First-principles data

| Formula | Space group | System | Functional | Remark | Result |
|---|---|---|---|---|---|
| polar o-phase (Pca21) Hf0.5Zr0.5O2 (101) film with 8 layers of metal ions and vacuum on both sides | - | spontaneous polarization along c, Hf/Zr/Hf/Zr plane sequence, bare slab | r2SCAN+rVV10 | not checked against measurements | mean cation–anion bond length in cation layer 7 (numbered from the positively polarized face) 2.107 Å; mean cation–anion bond length in cation layer 8 (numbered from the positively polarized face) 2.060 Å |
| BH2Br* → BHBr* + H* on Mo(321) | - | - | rev-vdW-DF2 | not checked against measurements | ΔE_rxn (species adsorbed separately) 0.06 eV |
| amorphous InGaZnO4 (cooled at 270 K/ps) | - | O atom (neighbours Zn at 1.93 Å (which has 4 O), Zn at 2.05 Å (4 O), In at 2.18 Å (6 O), In at 2.39 Å (6 O); 2.59 Å from the defect) at an O vacancy (charge 0; the missing O was bonded to 1 In, 1 Ga and 2 Zn; nearest metals Ga at 1.5 Å, Zn at 1.8 Å, In at 2.3 Å, Zn at 2.6 Å and Ga at 3.4 Å), 1 eV broadening, energy scale calibrated to ZnO's measured peak | LAK with a full core hole on r2SCAN geometries | not checked against measurements; a learned potential made the glass; the structure isn't a minimum in HSE06; includes a lasting rearrangement of the glass | oxygen K-edge photoabsorption cross section at peak 1 of 3 0.92 Mb; O K-edge XAS peak cross-section (peak 2 of 3) 0.69 Mb; peak absorption cross section σ_peak at the oxygen K edge (3rd peak out of 3) 0.57 Mb |
| niobium (Nb) | Im-3m | silicon diffusing by the vacancy mechanism, Nb-site substitutional–vacancy pair, vacancy also on the Nb site | PBEsol on r2SCAN geometries | not checked against measurements | 3D migration barrier 0.90 eV; E_saddle,max (solute hops) − E_min (solute–vacancy pair) 0.90 eV; vacancy–solute binding energy, positive for attraction 0.46 eV |
| aqueous cleavage of the Sn-O bond of Sn(CH3)(OH)2-OSn(OH)2CH3 (a cluster model of a tin-oxo resist) by water (helped by NH3) | - | 1 M etchant, +3 explicit H2O, hydrolytic cleavage | PBE0-D3(BJ)/SMD//B3LYP-D4 | this method missed its lab check; no saddle was found, so a constrained structure stands in for it; includes the metal's uptake of water; the metal may hold too few waters; forms with a further bridge, which can be much lower, were left out | Gibbs energy of activation Δ‡G from separated reactants (tin–oxygen bond cleavage, T = 25 °C) 5.6 kJ mol⁻¹ |
| wurtzite-structure Al0.75Sc0.25N with 6.25% cation-site occupancy by zirconium and 2.08% charge-compensating metal-site vacancies | - | (0001) film, -2% biaxial strain, one Al32Sc12Zr3N48 SQS | r2SCAN+rVV10 | - | volumetric mass density 3.610 g/cm³; effective polar phonon frequency for E ⊥ c 624 cm-1; effective polar phonon frequency for E ∥ c 476 cm-1 |
| hydrogenated amorphous SiCN with 21 atomic percent hydrogen (simulated as Si46N32C26H28) | - | reaction Si-H + NH3 → Si-NH2 + H2 of one molecule with one Si-H bond, site-averaged over 3 representative bonds | PBE0-D3(BJ) on r2SCAN+rVV10 geometries | barely checked against measurements; the glass is a bond-switching model; this glass's gap and easiest reactions may be those of defects; probably about 0.2 eV too low, to judge by coupled cluster on molecules; at some sites a higher saddle may lie on the way | reaction barrier measured from the free molecule and the empty glass 1.85 eV; barrier to reaction from the molecule's energetically most favourable state beside the bond 1.90 eV |
| bixbyite indium oxide | Ia-3 | oxygen self-interstitial (O_i), charge +1, spin 1/2, about C1 symmetry, nucleus: In with 6 O at 2.08 to 2.26 Å, 2.18 Å from the atom with the most spin | HSE06 | the isotropic part lacks core polarization | smallest-magnitude principal value of the ¹¹⁵In hyperfine tensor -35.3 MHz; intermediate-magnitude principal value of the ¹¹⁵In hyperfine tensor -36.7 MHz; largest-magnitude principal value of the ¹¹⁵In hyperfine tensor -39.1 MHz |
| AlN(10-10), with one NH2 on each top Al and one H on each top N, after replacing 1.1 NH2 per nm² by Cl | - | 0.93 nm^2 surface supercell | HSE06//r2SCAN+rVV10 | - | valence band maximum of the slab's upper half relative to vacuum -6.25 eV; conduction band minimum of the slab's upper half relative to vacuum -1.11 eV |
| amorphous HfO2 with 6.7 OH per nm² | - | reaction HfCl4 → HfCl3* + Cl* at a full inhibitor layer of bis(dimethylamino)dimethylsilane (bound by SiMe2(NMe2)2 + H* → SiC4H12N* + C2H7N; 1.7 per nm²), less one molecule per cell,, 1.19 nm² cell | optB88-vdW//r2SCAN+rVV10 | not checked against measurements; one patch of a glass that a learned potential made | transition-state level, with the zero of energy at the separated reactants -1.77 eV; reaction barrier from the adsorbed state 0.29 eV; transition-state energy difference between the inhibited and uninhibited surfaces (inhibited − uninhibited, each at its best site) 0.24 eV; reaction energy to the adsorbed products, relative to the separated reactants -2.11 eV |
| OH-terminated α-cristobalite SiO2(101) (4.9 single Si-OH per nm²) after uptake of 3.7 HF per nm² | - | 1.63 nm^2 surface supercell | r2SCAN+rVV10 | - | vacuum-referenced valence-band maximum (VBM) of the slab -8.10 eV; CBM of the slab vs. vacuum -1.90 eV |
| Ir(111), with a quarter layer of O in fcc hollows (2×2) | - | C atom (bonded to H, 2 C and Ru; one of 7 alike) of intact adsorbed Ru(EtCp)2, coverage 0.98 per nm² | r2SCAN on r2SCAN+rVV10 geometries | partly dissociated, with a bond stretched by over 18% | ground-state QTAIM charge of C -0.07 e; range (max − min) of C 1s shifts over like atoms in the initial-state approximation 0.39 eV |
| HF-aided breaking of the Si-Si bond by H2O under aqueous conditions in silicon modeled as the cluster Si(SiH3)F2-SiH3 | - | 3 additional explicit H₂O, etchant at 1 mol L⁻¹, associative reaction path | ωB97M-V/C-PCM//B3LYP-D4 | this method missed its lab check | Gibbs free energy of association of the separated reactants into the reactant complex at 25 °C 34.8 kJ mol⁻¹; ΔG at 25 °C from the separated reactants to the first transition state (Si–O bond formation with hydrogen transfer) 66.2 kJ mol⁻¹; free-energy difference at 25 °C (first intermediate, an adduct, minus separated reactants) 55.3 kJ mol⁻¹; free energy of the Si–Si cleavage transition state TS2 at 25 °C relative to the reactants at infinite separation 113.5 kJ mol⁻¹; Gibbs free energy of the second intermediate (bond cleaved, new group on the central atom) relative to the separated reactants at 25 °C 91.8 kJ mol⁻¹; ΔG(TS3, 4 H transfers) vs. separated reactants at 25 °C 98.2 kJ mol⁻¹ |
| alpha-Al2O3 | R-3c | C on O's site next to N on O's site, charge +2, spin 1/2, about C1 symmetry, nucleus: N with 1 C at 1.41 Å and 4 Al at 1.92 to 2.25 Å, part of the defect, 1.41 Å from the atom with the most spin | r2SCAN on HSE06 geometries | - | ¹⁴N NQCC 2.92 MHz; Voronoi spin population of the atom 0.133 electrons |
| wurtzite AlN with B on 8.33% of the cation sites | - | (0001) film at +3% biaxial strain, one quasi-random Al44B4N48 cell, lowest unconstrained path found for polarization reversal in 48 formula units | GGA-PBEsol | not checked against measurements | polarization switching barrier 74.0 meV per formula unit |
| the gas-phase dissociative electron attachment e⁻ + CH2SiH3 → SiH3 + CH2⁻ | - | parent molecule: silylmethyl radical | PBE0-D3(BJ)//ωB97X-D3(BJ) | not checked against measurements | Eth (thermochemical, 0 K) 3.54 eV |
| cyclo-CH(SiCl2)CHCHCHCH/CoSi(100) (Co/Si termination) | - | - | rev-vdW-DF2 | this method missed its lab check | E_f (vs. HCl(g), SiH4(g), CH4(g), H2(g)) 1.89 eV |
| Si(100)-(2×1) with H-Si-Si-H surface dimers (one H per dimer atom) | - | butanal adsorbed, 10 Pa gas pressure, 1.18 nm² cell | transition-state theory on rev-vdW-DF2//r2SCAN+rVV10 | not checked against measurements | log10(θ) at adsorption-desorption equilibrium for the intact molecule, 250 °C, reactions ignored -9.7 |
| amorphous In-Zn oxide (In:Zn = 1:2) | - | In atom (bonded to 5 O; 3.91 Å from the defect) (the lower in shift of 2 such) at an O vacancy (charge 0; the missing O was bonded to 2 In and 3 Zn; nearest metals Zn at 2.0 Å, In at 2.0 Å, Zn at 2.1 Å, In at 2.2 Å and Zn at 2.5 Å) | r²SCAN | not checked against measurements; a learned potential made the glass; it may ionize in a larger cell; with the core hole its sign may differ | ΔEB(In 1s, initial state) with respect to the pristine-film In average -0.07 eV; In 1s binding energy shift in the initial-state approximation, relative to the same atom without the defect -0.06 eV |
| short-circuited SrRuO3/BaTiO3/SrRuO3 (001) capacitor with a tetragonal P4mm film and RuO2-terminated electrodes | - | 17-cation-layer film, BaO termination, biaxial epitaxial strain of -2%, SrRuO3 (cubic perovskite) strained to the film lattice, abrupt monodomain model | HSE06 band edges on the r2SCAN+rVV10 line-up | this method missed its lab check; sensitive to spin; carriers spilled into the film in r2SCAN+rVV10, so barriers and fields reflect a pinned band edge, not the interface | EC − EF at the interface that the polarisation points away from 1.71 eV; Φn (P pointing toward the interface) 0.40 eV; hole injection barrier at the electrode from which the polarization points away 1.67 eV; hole Schottky barrier height with polarization pointing toward the interface 2.98 eV |
| gas-phase reaction Mg(iPr-amd)2 + H2O → Mg(OH)(iPr-amd) + HiPr-amd | - | iPr-amd: N,N'-diisopropylacetamidinato | r2SCAN-D4//PBE0-D3(BJ) | not checked against measurements | ΔH_298K for the reaction 58.2 kJ mol⁻¹ |
| As-for-Si substitution at the CSL interface of B20 CoSi(001) and TiN(111) (Ti-terminated) | - | substituting for Si 1.1 Å from the interface plane, one solute atom per 1.15 nm², matched at 6:15 surface cells, rotated by 0°, TiN strained by 1.5% and -2.4% | r²SCAN | not checked against measurements; an idealized interface, with no sites tried inside the TiN; the host has moments that may be an artifact; the interface was relaxed in a higher electronic state | energy change on moving the solute from a substitutional site in bulk CoSi to the segregation site -0.80 eV |
| gas-phase DEA reaction SbF2Cl + e⁻ → SbFCl + F⁻ | - | - | ωB97M-V//ωB97X-D3(BJ) | not checked against measurements | Eth (thermochemical, 0 K) 1.43 eV |
| a-InGaZnO (In:Ga:Zn = 2:2:1) | - | O atom (of a hydroxyl; neighbours Zn at 1.99 Å (which has 4 O), In at 2.16 Å (6 O), In at 2.51 Å (6 O); H at 0.971 Å; 0.97 Å from the defect) at interstitial H (charge +1; as a hydroxyl; nearest metals Zn at 2.3 Å, In at 2.5 Å, Zn at 2.6 Å, In at 2.6 Å and In at 2.8 Å), 1 eV smearing, energy calibration from the experimental ZnO peak position | LAK with a full core hole on r2SCAN geometries | not checked against measurements; a learned potential made the glass | oxygen K-edge photoabsorption cross section at peak 1 of 2 1.56 Mb; O K-edge XAS peak cross-section (peak 2 of 2) 0.81 Mb |
| clean (111) surface of copper | - | RuO4 adsorbed on a full inhibitor layer of 1,3-dimethylimidazol-2-ylidene (bound by IMe → C5H7N2* + ½ H2; 3.4 per nm²), less one molecule per cell,, simulation cell cross-section 1.48 nm² | transition-state theory on r2SCAN+rVV10 | not checked against measurements; the inhibitors move aside, over an unknown barrier; with estimated vibrations | kB T² d ln k_des/dT for molecular desorption at 250 °C 4.13 eV; log10(A_des / s⁻¹) for molecular desorption at 250 °C 17.0; lg(k_des/s⁻¹), molecular desorption, T = 150 °C -32.2; lg(k_des/s⁻¹), molecular desorption, T = 250 °C -22.8; lg(k_des/s⁻¹), molecular desorption, T = 350 °C -16.4 |
| Pt(MeCp)Me3 adsorbed on fluorinated β-Ga2O3(010), with 2.9 terminal F and 8.7 bridging F per nm² | - | not dissociated, surface concentration 0.73E14 cm-2 | ωB97M-V//r2SCAN+rVV10 | not checked against measurements; the surface is metastable, as it has a lower form; a bond of the surface opens | adsorption energy, negative when adsorption is favourable -1.33 eV |
| zinc oxide (ZnO) | P6_3mc | wurtzite, (0001)[1-100] shear, all other stress components relaxed | GGA-PBEsol | - | shear stress based on instantaneous area at a shear strain γ of 1.4% 0.51 GPa; shear stress based on instantaneous area at a shear strain γ of 3.5% 1.26 GPa; shear stress based on instantaneous area at a shear strain γ of 7% 2.49 GPa; shear stress based on instantaneous area at a shear strain γ of 10.5% 3.65 GPa; shear stress based on instantaneous area at a shear strain γ of 14% 4.73 GPa; shear stress based on instantaneous area at a shear strain γ of 17.5% 5.68 GPa |
| hydroxylated monoclinic ZrO2(-111), with 4.5 bridging OH per nm² | - | tricarbonyl(trimethylenemethane)ruthenium adsorbed on a full inhibitor layer of 3-hexyne (bound by hexyne + H* → C6H11*; 3.0 per nm²), less one molecule per cell,, 1.33 nm² cell, gas at 10 Pa | transition-state theory on optB88-vdW//r2SCAN+rVV10 | not checked against measurements; the reference layer relaxed to a lower form; with estimated vibrations | log10(θ) at adsorption-desorption equilibrium for the intact molecule, 250 °C, reactions ignored -7.3 |
| the Σ27 (115)[1-10] symmetric tilt grain boundary in rock-salt TiC | - | - | r2SCAN + Landauer transport | this method missed its lab check on pure metals' clean boundaries | specific resistance 21.4 fΩ m²; R̄ 87.1 %; Landauer conductance per unit cross-sectional area 0.04067 ×10¹⁵ S/m² |
| oxygen vacancy (V_O) close to the interface between amorphous SiO2 and amorphous InGaZnO4 (model 2) | - | d = 5.2 Å from interface 1 into a-InGaZnO4, first shell 1 Ga / 1 In / 2 Zn | HSE06 | one site in one model; a metastable level; the glass itself may hold the carrier; not converged with the cell's size; this method missed its lab check | vertical trap level ET − EV(a-InGaZnO4) for charge +1 → 0 3.03 eV; E_relax after vertical transition (+1 → 0) 0.99 eV; vertical trap level ET − EV(a-InGaZnO4) for charge 0 → +1 0.90 eV; E_relax after vertical transition (0 → +1) 1.14 eV; mass-weighted distortion ΔQ (+1/0) 4.5 amu^½ Å |
| aqueous conversion of [Ca(SO4)(H2O)5] (distorted pentagonal bipyramidal, singlet, ligand bound by 2 sulfuryl O) to [Ca(SO4)(H2O)6] (capped trigonal prismatic, singlet, ligand bound by 1 sulfuryl O) | - | balanced by liquid water; ligand, in any protonation state: sulfate | PBE0-D3(BJ)/SMD//B3LYP-D4 with no outer waters | not checked against measurements | ΔG° at 25 °C 6.2 kJ mol⁻¹ |
| a-InGaZnO (In:Ga:Zn = 1:1:2) | - | O atom (bonded to 1 In, 1 Ga and 2 Zn; 3.51 Å from the defect) at interstitial H (charge -1; as a hydroxyl; nearest metals Zn at 2.4 Å, Zn at 2.5 Å, Zn at 2.6 Å, In at 2.8 Å and Zn at 3.1 Å) | r²SCAN | such values missed their lab check; a learned potential made the glass; it may ionize in a larger cell; metals trap two of the electrons, and in HSE06 such forms are almost never as stable as charge +1 | electric quadrupole coupling constant C_Q of the O-17 nucleus 2.71 MHz; asymmetry parameter of the nuclear quadrupole interaction 0.47 |